Computed values

We ran PET-MAD-S 1.6 (machine-learned potential) on Hg3In3As2PSe3 in Cm (+4.5% biaxial strain in the (010) plane) and found that its V/N is 30 Å³ per atom.
When ordered Sc$_{0.5}$Al$_{0.5}$N in I4$_{1}$/amd (biaxially strained by -4.5% in the (110) plane) is calculated with DFT (PBEsol), the V/N is 9 Å³ per atom.